Relaxed structures from a DFT study of Ti substituting for Co at the coincidence interface of B20 CoSi(001) with O-terminated α-quartz SiO2(0001)

They can include metastable forms and reference structures, such as a clean host or a free molecule. Learned potentials proposed many of the starting structures, and made any amorphous part.

A periodic cell (Co80O84Si116Ti, net moment 22.4 μB), relaxed in r2SCAN with the first 53 atoms held:
281
Lattice="8.7644 0 0 -4.3822 17.5288 0 0.4487 0.4788 22.386" pbc="T T T"
Si 4.961 2.106 0.055
Si 5.24 7.024 0.192
Co 1.742 8.999 0.379
Si 0.798 11.449 0.407
Si 0.875 2.585 0.453
Si -3.545 15.672 0.505
Si 0.904 15.664 0.513
Co 1.72 0.313 0.612
Co 6.08 4.742 0.554
Co 1.71 4.808 0.555
Si 0.775 6.864 0.585
Co 6.117 9.206 0.722
Co 1.696 13.531 0.729
Co 6.09 0.322 0.773
Co -2.66 13.545 0.801
Si -0.496 4.602 1.247
Si 8.269 0.207 1.279
Si -0.508 8.976 1.32
Si 3.877 13.313 1.329
Si 3.868 0.141 1.441
Co 3.057 2.437 1.383
Si 3.843 4.599 1.356
Co -1.408 6.84 1.446
Co 3.075 6.915 1.446
Si 3.875 9.056 1.356
Co -1.292 11.284 1.366
Si -0.504 13.457 1.439
Co 7.423 2.461 1.516
Co 2.893 11.208 1.535
Co -1.381 15.606 1.588
Co 3.031 15.618 1.562
Si 5.923 9.866 20.24
Si 1.779 1.91 20.289
Si 1.935 6.838 20.293
Si 1.665 12.05 20.29
Si -2.712 14.77 20.303
Si 1.408 17.558 20.334
Si 5.902 5.007 20.362
O 5.599 11.293 20.96
O 2.257 5.487 21.055
O 2.32 0.68 21.152
O 5.605 1.396 21.216
O 0.958 2.953 21.24
O -2.026 13.551 21.185
O 5.63 6.295 21.336
O 5.339 15.816 21.296
O 1.158 16.252 21.252
O 1.503 8 21.426
O 6.083 8.739 21.401
O 1.635 10.843 21.438
O 1.351 13.187 21.415
O 6.093 3.86 21.544
Si -2.283 12.115 22.076
Co 0.815 1.565 2.692
Co 5.184 1.576 2.742
Si 1.701 3.796 2.689
Si 6.034 3.772 2.679
Co 0.803 5.921 2.733
Co 5.168 5.913 2.713
Si 6.024 8.148 2.745
Si 1.685 8.171 2.706
Co 0.767 10.275 2.668
Co 5.171 10.332 2.792
Si -2.74 12.51 2.776
Si 1.652 12.556 2.795
Co 0.788 14.71 2.85
Co 5.141 14.695 2.8
Si -2.727 16.943 2.78
Si 1.689 16.932 2.805
Si -1.341 5.959 3.534
Si -1.373 10.344 3.537
Si 3.036 1.587 3.55
Si 7.439 1.578 3.566
Co -0.422 3.709 3.64
Co 3.932 3.713 3.619
Si 3.042 5.97 3.553
Co -0.439 8.104 3.632
Co 3.924 8.101 3.644
Si 3.03 10.341 3.586
Si -1.366 14.727 3.641
Si 3.03 14.734 3.634
Co -0.459 12.463 3.669
Co 3.906 12.48 3.713
Co -0.429 16.876 3.701
Co 3.934 16.879 3.685
Co 1.719 0.277 4.922
Co 6.129 0.283 4.939
Si 5.245 2.41 4.941
Co 1.736 4.629 4.879
Co 6.128 4.629 4.852
Si 5.232 6.762 4.944
Co 1.712 9.044 4.889
Co 6.082 9.015 4.901
Co -2.688 13.414 4.943
Si 0.868 2.394 4.966
Si 0.853 6.765 4.952
Si 0.823 11.156 4.981
Si 5.233 11.166 4.998
Co 1.72 13.393 4.954
Si -3.561 15.556 5.027
Si 0.848 15.558 5.055
Si 3.847 0.214 5.818
Si 8.248 0.201 5.848
Co 3.016 2.445 5.811
Co 7.364 2.455 5.799
Si -0.507 4.597 5.757
Si 3.865 4.581 5.761
Co -1.392 6.812 5.784
Co 2.986 6.818 5.812
Si -0.555 8.976 5.761
Si 3.845 8.954 5.784
Co -1.402 11.21 5.849
Si -0.525 13.355 5.806
Si 3.843 13.379 5.845
Co -1.418 15.626 5.827
Co 2.931 11.238 5.87
Co 2.973 15.628 5.886
Co 0.782 1.521 7.118
Co 5.236 1.511 7.064
Co 0.831 5.886 7.095
Co 5.178 5.881 7.07
Si 6.04 8.13 7.113
Co 0.805 10.225 7.081
Co 5.121 10.281 7.112
Si 1.695 3.725 7.159
Si 6.088 3.735 7.193
Si 1.683 8.109 7.161
Si -2.755 12.525 7.206
Co 0.792 14.681 7.166
Co 5.114 14.713 7.197
Si -2.73 16.927 7.242
Si 1.699 16.932 7.345
Si 1.625 12.492 7.381
Si -1.42 14.645 7.802
Si 3.135 1.569 7.931
Si 7.456 5.975 7.939
Co -0.464 8.082 7.944
Si 7.409 1.532 7.985
Co 3.929 3.702 7.995
Co -0.433 3.763 7.952
Si 3.039 5.934 7.964
Si 2.98 10.292 7.963
Si -1.263 10.402 8.042
Co 3.876 12.482 8.013
Co -0.562 12.559 8.022
Si 2.913 14.698 8.005
Co 3.888 8.066 8.056
Co -0.468 16.855 8.076
Co 3.9 16.904 8.214
Co 6.168 4.714 9.23
Co 6.121 9.048 9.174
Co 1.838 0.451 9.295
Co 1.718 4.604 9.308
Si 5.295 6.808 9.341
Si 0.804 6.791 9.442
Co 1.723 8.923 9.373
Si 5.23 11.119 9.445
Co -2.734 13.402 9.36
Si 0.688 2.415 9.539
Co 0.676 11.112 9.481
Co 1.641 16.084 9.542
Co 5.338 0.985 9.617
Co 1.79 13.366 9.62
Si -2.723 15.738 9.608
Co -0.404 14.766 9.771
Co 7.17 2.663 9.871
Si 4.052 4.772 9.994
Si -0.531 9.079 10.019
Co 2.945 11.065 10.015
Co 3.948 15.016 9.951
Co -1.338 6.965 10.137
Si -0.489 4.704 10.209
Co 2.94 6.732 10.233
Si 4.006 9.05 10.155
Si 3.174 17.718 10.239
Ti 3.276 2.387 10.368
Si -0.895 12.52 10.38
Si -0.635 17.109 10.453
Si 4.075 12.868 10.615
Si 1.927 5.138 11.447
Si 1.607 10.024 11.45
Si 1.612 14.808 11.361
Si 5.832 2.173 11.496
O 4.029 8.07 11.575
O 3.825 17.69 11.778
O 0.235 4.973 11.927
O 7.103 6.776 12.011
O -1.222 12.173 11.967
O 4.32 2.661 12.143
O -1.006 16.912 12.079
O 0.139 9.977 12.24
O 4.356 12.728 12.242
O 2.886 14.868 12.418
O 0.404 14.766 12.488
O 2.546 4.455 12.801
O 2.471 9.677 12.816
O 6.578 1.858 12.92
Si -0.678 5.999 12.955
Si 3.611 8.575 13.087
Si -0.579 11.177 13.072
Si 7.941 0.981 13.154
Si -0.355 15.98 13.242
Si 3.742 13.794 13.287
Si 3.683 3.495 13.423
O 0.434 1.918 13.589
O 0.452 6.888 13.693
O 4.841 9.249 13.842
O 0.476 12.017 13.945
O 7.395 5.013 14.033
O 3.022 7.357 13.969
O -1.626 10.445 14.026
O 4.901 14.655 13.962
O 0.665 16.932 14.041
O 4.828 4.336 14.13
O 2.963 2.398 14.337
O -1.378 15.31 14.278
O 2.894 12.985 14.388
O 3.224 17.522 14.387
Si 1.462 2.037 14.849
Si 1.633 7.082 14.772
Si 6.019 9.656 14.852
Si 6.175 4.597 14.994
Si -2.652 14.654 15.005
Si 1.605 12.295 15.058
Si 1.841 17.118 15.126
O 1.522 0.596 15.539
O -2.38 13.147 15.531
O 1.815 5.737 15.633
O 6.584 8.312 15.559
O 1.272 8.342 15.71
O 2.026 10.896 15.744
O 6.561 3.243 15.768
O 1.046 3.203 15.885
O 2.118 15.717 15.866
O 5.85 5.793 16.019
O 5.496 10.671 15.996
O 5.746 0.749 16.144
O 1.032 13.313 16.18
O -3.078 15.556 16.264
Si 1.509 9.648 16.626
Si 1.401 4.572 16.677
Si 6.109 7.24 16.681
Si 5.859 12.102 16.655
Si -3.058 17.088 16.755
Si 6.02 2.172 16.858
Si 1.471 14.686 16.926
O 4.712 7.733 17.323
O 0.108 10.045 17.333
O 4.488 12.622 17.329
O 4.664 2.741 17.508
O 0.056 4.988 17.464
O 0.151 15.36 17.548
O 4.284 17.339 17.48
O 2.656 4.414 17.678
O 2.624 9.327 17.74
O -1.762 17.265 17.696
O 7.26 7.101 17.809
O -1.725 11.929 17.753
O 7.166 1.976 17.974
O 2.591 14.355 18.046
Si 3.807 8.484 18.427
Si -0.634 10.953 18.442
Si 3.76 3.604 18.537
Si -0.685 16.374 18.497
Si 8.14 0.85 18.609
Si -0.548 6.019 18.554
Si 3.768 13.376 18.56
O 0.705 1.557 19.137
O 0.337 17.449 19.136
O 4.729 9.537 19.235
O 0.463 11.846 19.233
O 4.741 4.647 19.323
O 0.661 6.784 19.275
O 4.907 14.196 19.333
O 3.197 7.412 19.45
O -1.422 9.985 19.475
O 3.06 12.269 19.525
O -1.485 15.428 19.519
O 3.045 2.641 19.583
O 7.306 5.192 19.608
O 2.912 17.577 19.729

A periodic cell (Co80O84Si116Ti, net moment 19.9 μB), relaxed in r2SCAN with the first 53 atoms held:
281
Lattice="8.7644 0 0 -4.3822 17.5288 0 0.4487 0.4788 22.386" pbc="T T T"
Si 4.961 2.106 0.055
Si 5.24 7.024 0.192
Co 1.742 8.999 0.379
Si 0.798 11.449 0.407
Si 0.875 2.585 0.453
Si -3.545 15.672 0.505
Si 0.904 15.664 0.513
Co 1.72 0.313 0.612
Co 6.08 4.742 0.554
Co 1.71 4.808 0.555
Si 0.775 6.864 0.585
Co 6.117 9.206 0.722
Co 1.696 13.531 0.729
Co 6.09 0.322 0.773
Co -2.66 13.545 0.801
Si -0.496 4.602 1.247
Si 8.269 0.207 1.279
Si -0.508 8.976 1.32
Si 3.877 13.313 1.329
Si 3.868 0.141 1.441
Co 3.057 2.437 1.383
Si 3.843 4.599 1.356
Co -1.408 6.84 1.446
Co 3.075 6.915 1.446
Si 3.875 9.056 1.356
Co -1.292 11.284 1.366
Si -0.504 13.457 1.439
Co 7.423 2.461 1.516
Co 2.893 11.208 1.535
Co -1.381 15.606 1.588
Co 3.031 15.618 1.562
Si 5.923 9.866 20.24
Si 1.779 1.91 20.289
Si 1.935 6.838 20.293
Si 1.665 12.05 20.29
Si -2.712 14.77 20.303
Si 1.408 17.558 20.334
Si 5.902 5.007 20.362
O 5.599 11.293 20.96
O 2.257 5.487 21.055
O 2.32 0.68 21.152
O 5.605 1.396 21.216
O 0.958 2.953 21.24
O -2.026 13.551 21.185
O 5.63 6.295 21.336
O 5.339 15.816 21.296
O 1.158 16.252 21.252
O 1.503 8 21.426
O 6.083 8.739 21.401
O 1.635 10.843 21.438
O 1.351 13.187 21.415
O 6.093 3.86 21.544
Si -2.283 12.115 22.076
Co 0.813 1.562 2.692
Co 5.178 1.57 2.743
Si 1.698 3.795 2.685
Si 6.027 3.766 2.676
Co 0.803 5.924 2.723
Co 5.169 5.913 2.708
Si 6.025 8.146 2.743
Si 1.687 8.173 2.704
Co 0.768 10.274 2.671
Co 5.173 10.327 2.798
Si -2.739 12.507 2.778
Si 1.656 12.555 2.798
Co 5.145 14.69 2.801
Si -2.725 16.94 2.776
Si 1.686 16.929 2.808
Co 0.788 14.707 2.852
Si -1.345 5.953 3.527
Si 3.043 5.964 3.541
Si -1.371 10.346 3.538
Si 3.035 1.582 3.554
Si 7.431 1.571 3.563
Co -0.427 3.707 3.631
Co 3.928 3.705 3.611
Co -0.444 8.106 3.63
Co 3.93 8.102 3.643
Si 3.032 10.341 3.588
Si -1.366 14.722 3.644
Si 3.033 14.727 3.631
Co -0.454 12.459 3.672
Co 3.909 12.473 3.714
Co -0.436 16.866 3.709
Co 3.941 16.875 3.678
Co 6.115 4.617 4.845
Co 1.719 0.272 4.921
Co 6.111 0.279 4.94
Si 5.221 2.396 4.948
Co 1.737 4.627 4.865
Si 0.855 6.766 4.926
Si 5.233 6.755 4.94
Co 1.709 9.049 4.889
Co 6.087 9.013 4.9
Co -2.676 13.402 4.949
Si 0.866 2.395 4.955
Si 0.832 11.161 4.996
Si 5.235 11.161 5.009
Co 1.724 13.384 4.96
Si -3.556 15.544 5.022
Si 0.843 15.547 5.062
Si -0.53 4.597 5.732
Si 3.83 0.195 5.843
Si 8.23 0.188 5.827
Co 3.003 2.413 5.831
Co 7.345 2.454 5.796
Si 3.864 4.563 5.752
Co -1.399 6.823 5.768
Co 2.992 6.812 5.783
Si -0.551 8.989 5.756
Si 3.856 8.959 5.78
Si -0.515 13.342 5.815
Si 3.851 13.36 5.844
Co -1.414 15.617 5.846
Co -1.401 11.21 5.854
Co 2.949 11.226 5.888
Co 2.972 15.602 5.872
Co 0.827 5.868 7.035
Co 0.758 1.522 7.081
Co 5.195 1.49 7.068
Si 1.676 3.714 7.117
Co 5.17 5.872 7.07
Si 1.699 8.125 7.136
Si 6.034 8.102 7.143
Co 0.814 10.234 7.091
Co 5.139 10.275 7.137
Si 6.067 3.711 7.228
Si -2.738 12.507 7.227
Co 0.793 14.659 7.188
Co 5.137 14.686 7.179
Si -2.74 16.917 7.232
Si 1.65 16.924 7.314
Si 1.647 12.46 7.406
Si -1.41 14.624 7.823
Co -0.452 3.729 7.903
Si 3.018 5.916 7.903
Si 7.463 5.969 7.933
Co -0.461 8.058 7.913
Si 7.381 1.517 7.96
Si 3.136 1.563 8.038
Co 3.916 3.703 7.957
Co 3.883 8.061 7.989
Si 2.979 10.245 8.001
Si -1.28 10.367 8.025
Co 3.898 12.453 8.041
Si 2.957 14.695 7.971
Co -0.534 12.543 8.068
Co 3.876 16.91 8.103
Co -0.521 16.812 8.212
Co 6.176 4.789 9.236
Si 0.841 6.747 9.24
Co 6.06 8.997 9.246
Co 1.686 0.42 9.261
Co 1.632 4.598 9.278
Co -2.709 13.371 9.387
Si 0.659 2.414 9.541
Si 5.265 6.838 9.473
Co 1.755 8.859 9.483
Si 5.182 11.063 9.483
Co 1.718 16.034 9.452
Co 5.41 0.9 9.584
Co 0.62 11.059 9.56
Co 1.912 13.4 9.578
Si -2.58 15.727 9.63
Co 7.141 2.65 9.834
Co -0.28 14.593 9.769
Si 4.001 4.746 9.896
Si -0.538 9.024 9.91
Co 4.062 15.072 9.872
Co 2.936 11.051 10.023
Co 2.963 6.71 10.075
Co 3.007 2.49 10.18
Si -0.531 4.628 10.15
Si 3.208 17.7 10.182
Si 3.97 8.876 10.298
Si -0.925 12.422 10.443
Si -0.834 17.632 10.487
Si 4.061 12.914 10.571
Si 1.625 14.845 11.297
Si 5.632 2.209 11.367
Si 1.866 5.325 11.392
Si 1.282 9.987 11.413
O 0.084 5.285 11.834
O 3.755 17.737 11.759
O 4.232 2.975 11.93
Ti 6.716 8.814 11.865
O 4.532 8.767 12.002
O -1.066 17.093 12.041
O -1.238 12.176 12.088
O 4.251 12.764 12.225
O 0.241 14.857 12.232
O 6.993 7.122 12.396
O -0.149 9.812 12.446
O 2.754 14.917 12.497
O 2.275 9.873 12.75
O 6.341 1.851 12.813
O 2.368 4.6 12.779
Si -0.796 6.013 13.049
Si 7.72 1.016 13.1
Si -0.557 15.98 13.095
Si 3.441 8.876 13.238
Si -0.842 11.098 13.201
Si 3.501 3.556 13.277
Si 3.482 13.706 13.286
O 0.15 1.985 13.629
O -2.184 10.207 13.632
O 7.121 4.896 13.818
O 2.798 7.479 13.762
O -1.771 15.214 13.832
O 2.765 2.334 14.011
O 0.266 6.757 13.975
O 2.371 12.813 14.041
O 4.573 4.292 14.211
O 0.393 16.709 14.17
O 4.52 14.349 14.307
O 2.979 17.498 14.274
O -0.018 11.692 14.419
O 4.252 9.474 14.495
Si 1.33 2.109 14.738
Si 1.596 7.129 14.803
Si 6.001 4.521 14.93
Si -2.798 14.636 14.927
Si 5.766 9.666 14.976
Si 1.358 12.223 15.123
Si 1.669 17.051 15.099
O 6.431 8.281 15.47
O 1.422 0.735 15.551
O -2.279 13.239 15.575
O 6.468 3.185 15.686
O 1.098 3.372 15.721
O 1.978 5.881 15.732
O 1.242 8.433 15.682
O 2.033 10.955 15.851
O 2.103 15.707 15.876
O 5.835 5.754 15.958
O 5.61 0.707 16.109
O 5.821 10.755 16.119
O -2.992 15.671 16.123
O 0.957 13.34 16.203
Si 6.071 7.192 16.642
Si 1.463 4.641 16.651
Si 1.494 9.675 16.673
Si 5.974 12.238 16.735
Si -3.04 17.159 16.715
Si 5.979 2.116 16.81
Si 1.451 14.695 16.945
O 4.699 7.698 17.326
O 0.075 10.078 17.344
O 4.53 12.661 17.317
O 0.096 5.021 17.425
O 4.677 2.719 17.53
O 4.322 17.283 17.506
O 0.147 15.388 17.566
O -1.734 17.319 17.646
O 2.672 4.383 17.675
O 7.272 7.092 17.719
O 2.607 9.294 17.764
O 7.189 1.913 17.854
O -1.666 12.092 17.88
O 2.58 14.331 18.041
Si 3.809 8.462 18.439
Si 3.772 3.587 18.548
Si -0.541 6.03 18.52
Si -0.637 10.992 18.471
Si -0.701 16.412 18.49
Si 8.151 0.831 18.585
Si 3.769 13.371 18.563
O 0.695 1.57 19.129
O 0.323 17.469 19.146
O 4.741 9.525 19.217
O 0.484 11.852 19.234
O 4.742 4.643 19.323
O 0.659 6.798 19.261
O 4.897 14.193 19.343
O 3.21 7.394 19.462
O -1.431 9.997 19.464
O 3.063 12.252 19.511
O -1.524 15.459 19.486
O 3.05 2.634 19.592
O 7.288 5.215 19.565
O 2.902 17.588 19.708

A periodic cell (Co80O84Si116Ti, net moment 5.8 μB), relaxed in r2SCAN with the first 53 atoms held:
281
Lattice="8.7644 0 0 -4.3822 17.5288 0 0.4487 0.4788 22.386" pbc="T T T"
Si 4.961 2.106 0.055
Si 5.24 7.024 0.192
Co 1.742 8.999 0.379
Si 0.798 11.449 0.407
Si 0.875 2.585 0.453
Si -3.545 15.672 0.505
Si 0.904 15.664 0.513
Co 1.72 0.313 0.612
Co 6.08 4.742 0.554
Co 1.71 4.808 0.555
Si 0.775 6.864 0.585
Co 6.117 9.206 0.722
Co 1.696 13.531 0.729
Co 6.09 0.322 0.773
Co -2.66 13.545 0.801
Si -0.496 4.602 1.247
Si 8.269 0.207 1.279
Si -0.508 8.976 1.32
Si 3.877 13.313 1.329
Si 3.868 0.141 1.441
Co 3.057 2.437 1.383
Si 3.843 4.599 1.356
Co -1.408 6.84 1.446
Co 3.075 6.915 1.446
Si 3.875 9.056 1.356
Co -1.292 11.284 1.366
Si -0.504 13.457 1.439
Co 7.423 2.461 1.516
Co 2.893 11.208 1.535
Co -1.381 15.606 1.588
Co 3.031 15.618 1.562
Si 5.923 9.866 20.24
Si 1.779 1.91 20.289
Si 1.935 6.838 20.293
Si 1.665 12.05 20.29
Si -2.712 14.77 20.303
Si 1.408 17.558 20.334
Si 5.902 5.007 20.362
O 5.599 11.293 20.96
O 2.257 5.487 21.055
O 2.32 0.68 21.152
O 5.605 1.396 21.216
O 0.958 2.953 21.24
O -2.026 13.551 21.185
O 5.63 6.295 21.336
O 5.339 15.816 21.296
O 1.158 16.252 21.252
O 1.503 8 21.426
O 6.083 8.739 21.401
O 1.635 10.843 21.438
O 1.351 13.187 21.415
O 6.093 3.86 21.544
Si -2.283 12.115 22.076
Co 0.808 1.543 2.712
Si 1.696 3.785 2.688
Si 6.046 3.757 2.692
Co 0.799 5.918 2.73
Co 5.18 5.91 2.68
Si 1.692 8.171 2.702
Si 6.037 8.16 2.728
Co 0.772 10.274 2.665
Co 5.181 1.563 2.77
Co 5.189 10.333 2.792
Si -2.737 12.509 2.775
Si 1.661 12.556 2.798
Co 5.143 14.693 2.805
Si -2.728 16.936 2.79
Si 1.689 16.934 2.813
Co 0.787 14.709 2.85
Si -1.339 5.948 3.535
Si 3.049 5.966 3.541
Si -1.363 10.342 3.533
Si 3.034 1.582 3.554
Si 7.429 1.581 3.584
Co -0.417 3.707 3.627
Co 3.936 3.708 3.611
Co -0.433 8.093 3.621
Co 3.946 8.092 3.632
Si 3.043 10.335 3.582
Si -1.368 14.723 3.643
Si 3.032 14.735 3.637
Co -0.451 12.456 3.667
Co 3.913 12.486 3.703
Co -0.448 16.865 3.704
Co 3.939 16.883 3.706
Co 1.708 0.274 4.946
Co 6.104 0.271 4.95
Co 1.728 4.627 4.865
Co 6.115 4.632 4.853
Si 5.244 6.761 4.926
Co 1.718 9.021 4.88
Co 6.098 9.016 4.894
Co -2.685 13.41 4.949
Si 0.838 2.386 4.976
Si 5.244 2.405 4.971
Si 0.859 6.763 4.956
Si 0.843 11.143 4.975
Si 5.234 11.162 4.99
Co 1.717 13.39 4.957
Si -3.57 15.548 5.037
Si 0.848 15.559 5.046
Si 3.862 4.579 5.741
Si 3.862 0.204 5.823
Co 2.995 2.425 5.791
Co 7.371 2.467 5.832
Si -0.515 4.59 5.752
Co -1.383 6.809 5.775
Co 3.004 6.809 5.801
Si 3.853 8.946 5.773
Si -0.531 8.959 5.757
Co -1.396 11.199 5.848
Si -0.52 13.34 5.796
Si 3.85 13.366 5.839
Co -1.424 15.627 5.849
Si 8.195 0.232 5.877
Co 2.962 11.222 5.858
Co 2.966 15.626 5.896
Co 5.186 1.529 7.113
Si 1.674 3.741 7.123
Co 0.818 5.872 7.097
Co 5.21 5.886 7.061
Si 6.062 8.132 7.1
Co 0.816 10.222 7.071
Co 5.133 10.264 7.106
Co 0.752 1.537 7.161
Si 6.081 3.78 7.219
Si 1.698 8.089 7.163
Si -2.76 12.501 7.201
Co 0.778 14.662 7.162
Co 5.103 14.71 7.222
Si -2.791 16.892 7.248
Si 1.637 12.459 7.349
Si 1.662 16.933 7.327
Si -1.429 14.609 7.811
Si 3.09 1.511 7.898
Co 3.892 3.691 7.899
Si 3.053 5.9 7.939
Co -0.44 8.044 7.944
Co -0.466 3.726 8.017
Si 7.392 5.92 7.956
Co 3.915 8.037 8.04
Si 2.987 10.261 7.953
Si -1.247 10.37 8.02
Co -0.541 12.518 8.008
Co 3.875 12.465 8.016
Si 2.899 14.642 7.963
Si 7.35 1.664 8.113
Co -0.47 16.77 8.106
Co 3.808 16.96 8.225
Co 6.165 9.026 9.165
Co 1.821 0.327 9.259
Si 5.386 6.761 9.266
Si 1.169 2.432 9.388
Co 1.742 4.597 9.365
Si 0.874 6.771 9.447
Co 1.788 8.865 9.4
Si 5.254 11.07 9.441
Co -2.71 13.34 9.357
Co 0.701 11.055 9.463
Co 1.651 15.87 9.537
Co 5.82 0.65 9.557
Co 6.096 3.274 9.606
Co 1.784 13.259 9.65
Si -2.707 15.666 9.647
Co -0.399 14.671 9.782
Si 4.152 4.571 9.867
Co 3.988 14.909 9.857
Co 3.583 2.269 10.012
Si -0.667 4.654 9.992
Si -0.48 9.056 9.992
Co 2.978 11.017 10.007
Co -1.312 6.91 10.114
Co 3.118 6.616 10.213
Si 4.054 8.993 10.162
Si -0.875 12.444 10.372
Si 3.338 17.164 10.401
Si -0.626 17.299 10.372
Si 4.115 12.801 10.621
Si 5.822 1.975 11.352
Ti 6.059 5.162 11.424
Si 1.6 10 11.423
Si 1.58 14.659 11.38
Si 1.993 5.137 11.494
O 4.096 8.061 11.622
O 4.026 17.584 11.832
O -1.192 12.112 11.963
O -0.958 16.93 11.968
O 7.1 6.716 12.123
O 4.365 2.182 12.175
O 0.155 9.909 12.26
O 4.395 12.723 12.251
O 0.707 5.527 12.403
O 0.312 14.719 12.435
O 2.803 14.79 12.479
O 6.866 1.973 12.631
O 2.724 4.19 12.595
O 2.516 9.756 12.784
Si 8.084 1.011 13.109
Si 3.546 8.566 13.09
Si -0.601 11.097 13.074
Si -0.539 6.178 13.155
Si -0.374 15.996 13.159
Si 3.814 3.252 13.263
Si 3.726 13.746 13.303
O 0.601 1.902 13.562
O 5.053 4.27 13.673
O 2.788 7.336 13.827
O -1.73 10.356 13.927
O 0.697 16.912 13.945
O 7.481 4.982 13.984
O 4.726 9.117 14.005
O 0.413 11.909 14.025
O 4.843 14.641 14.005
O 0.102 7.265 14.146
O -1.441 15.387 14.194
O 2.875 12.894 14.363
O 3.204 17.653 14.365
O 3.114 2.445 14.459
Si 1.583 2.039 14.859
Si 6.18 4.584 14.854
Si 1.553 7.158 14.872
Si 5.969 9.636 14.877
Si -2.655 14.679 14.983
Si 1.576 12.278 15.077
Si 1.833 17.149 15.066
O 1.599 0.59 15.534
O -2.341 13.179 15.516
O 1.739 5.719 15.57
O 6.573 8.34 15.632
O 6.444 3.247 15.686
O 5.739 5.818 15.798
O 2.047 10.942 15.845
O 2.132 15.761 15.826
O 1.078 3.178 15.885
O 1.527 8.345 15.933
O 5.5 10.718 15.975
O 5.677 0.756 16.085
O 1.017 13.371 16.131
O -3.044 15.569 16.26
Si 6.038 7.191 16.635
Si 5.876 12.14 16.64
Si 1.409 4.562 16.657
Si 5.982 2.166 16.814
Si 1.569 9.712 16.76
Si -3.033 17.099 16.755
Si 1.48 14.728 16.889
O 4.636 7.686 17.285
O 4.506 12.663 17.312
O 0.11 10.046 17.367
O 4.297 17.358 17.449
O 4.658 2.731 17.519
O 0.073 4.941 17.478
O 0.165 15.401 17.523
O 2.689 4.447 17.635
O -1.719 11.943 17.746
O -1.768 17.279 17.73
O 7.176 6.95 17.759
O 7.177 1.978 17.878
O 2.649 9.458 17.918
O 2.599 14.377 18.004
Si 3.81 8.474 18.439
Si 3.758 3.618 18.529
Si -0.641 10.971 18.458
Si 3.766 13.397 18.544
Si -0.683 16.376 18.503
Si 8.139 0.869 18.573
Si -0.551 5.976 18.553
O 0.691 1.572 19.135
O 0.327 17.455 19.146
O 4.794 9.49 19.2
O 0.46 11.87 19.233
O 4.75 4.658 19.306
O 0.65 6.778 19.262
O 4.898 14.212 19.334
O 3.2 7.393 19.448
O -1.411 10.004 19.496
O 3.05 12.291 19.506
O -1.476 15.407 19.509
O 3.025 2.665 19.57
O 7.325 5.163 19.636
O 2.896 17.602 19.688
